First-principles data

tetragonal Co3FeMnNi3 (P4mm) by PBE -> lattice constant a 3.548 Å, c-axis lattice parameter 7.126 Å, theoretical density 8.584 g cm⁻³, mean distance to the closest neighbouring atom 2.492 Å
monoclinic AgCu7O4 (C2/m), (001) in-plane biaxial strain of +1.5% by PBEsol -> lattice constant a 6.447 Å, lattice constant b 5.841 Å, c-axis lattice parameter 8.511 Å, theoretical density 6.466 g cm⁻³, mean distance to the closest neighbouring atom 1.855 Å, distance from oxygen to the closest atom in its first coordination shell 1.816 Å
trigonal C3MoNbW (P3m1) by PBE -> lattice constant a 2.959 Å, c-axis lattice parameter 8.566 Å, theoretical density 10.45 g cm⁻³, mean distance to the closest neighbouring atom 2.207 Å
Cu2MnGaSe4 (I-4) by PBE -> lattice constant a 5.631 Å, c-axis lattice parameter 11.37 Å, theoretical density 5.227 g cm⁻³, mean distance to the closest neighbouring atom 2.435 Å, distance from copper to the closest atom in its first coordination shell 2.423 Å, distance from copper to the furthest atom in its first coordination sphere 2.426 Å
rhombohedral C2ScV (R-3m) by PBE -> lattice constant a 3.074 Å, c-axis lattice parameter 15.42 Å, theoretical density 4.735 g cm⁻³, mean distance to the closest neighbouring atom 2.154 Å, distance from vanadium to the closest atom in its first coordination shell 2.114 Å, distance from vanadium to the furthest atom in its first coordination sphere 2.114 Å
monoclinic As4Cu6K3Na3 (Cm), (001) in-plane biaxial strain of -1.5% by PBEsol -> lattice constant a 13.59 Å, lattice constant b 5.371 Å, c-axis lattice parameter 9.571 Å, theoretical density 4.216 g cm⁻³, mean distance to the closest neighbouring atom 2.672 Å, distance from sodium to the closest atom in its first coordination shell 3.109 Å
rhombohedral Al3GaS6 (R3) by PBE -> lattice constant a 6.110 Å, c-axis lattice parameter 16.55 Å, theoretical density 3.194 g cm⁻³, mean distance to the closest neighbouring atom 2.396 Å, distance from sulfur to the closest atom in its first coordination shell 2.388 Å, distance from sulfur to the furthest atom in its first coordination sphere 2.578 Å
rhombohedral Al4C5HfZr (R3m), (0001) in-plane biaxial strain of -1% by r²SCAN -> lattice constant a 3.294 Å, c-axis lattice parameter 41.05 Å, theoretical density 5.652 g cm⁻³, mean distance to the closest neighbouring atom 2.072 Å, distance from carbon to the closest atom in its first coordination shell 1.931 Å, distance from carbon to the furthest atom in its first coordination sphere 2.366 Å
monoclinic BiSbSeTe2 (P21/m), (010) in-plane biaxial strain of +1.6% by PBE+D3(BJ) -> lattice constant a 7.505 Å, lattice constant b 4.225 Å, c-axis lattice parameter 10.31 Å, theoretical density 6.967 g cm⁻³, mean distance to the closest neighbouring atom 2.902 Å, distance from antimony to the closest atom in its first coordination shell 2.718 Å
SnPbGe2 (P-4m2), -2% uniaxial strain along [001] by PBEsol -> lattice constant a 4.420 Å, c-axis lattice parameter 6.086 Å, theoretical density 6.582 g cm⁻³, mean distance to the closest neighbouring atom 2.671 Å, distance from germanium to the closest atom in its first coordination shell 2.658 Å, distance from germanium to the furthest atom in its first coordination sphere 2.708 Å
SnSi2O6 (C2) by PBEsol -> lattice constant a 9.188 Å, lattice constant b 4.853 Å, c-axis lattice parameter 5.676 Å, theoretical density 3.554 g cm⁻³, mean distance to the closest neighbouring atom 1.659 Å, β (conventional cell) 90.77 deg
hexagonal neodymium(III) oxide, (0001) in-plane biaxial strain of +1.5% by PBEsol -> lattice constant a 3.809 Å, c-axis lattice parameter 5.869 Å, theoretical density 7.575 g cm⁻³, mean distance to the closest neighbouring atom 2.357 Å, distance from oxygen to the closest atom in its first coordination shell 2.289 Å, distance from oxygen to the furthest atom in its first coordination sphere 2.627 Å; vs measured: unstrained Nd2O3 (A, P-3m1): density 7.42 g/cm³; unstrained Nd2O3 (La2O3 type, P-3m1): a = 3.82, c = 5.98 Å